Calculated properties

compound & space group & system & theory & remark & substitution energy [eV] \\
\hline
scandium indium nitride (Sc₄In₃N₇) & C2/m & S at the N position (site 3 of 4), substitution level 1/14 & r²SCAN & - & 1.3 \\
InScZnO4 & R3m & Sn substituting for In, 1 in 4 & r²SCAN+D3(BJ)-ATM & doubtful & 1.4 \\
WTiSi2 & P-6m2 & Hf substituting for W, 1 in 9 & PET-OMat-S (machine-learned potential) & - & -0.6 \\
molybdenum indium telluride (Mo₃InTe₃) & P6₃/m & Zn at the In position, substitution level 1/4 & PET-OMat-S (machine-learned potential) & - & 0.9 \\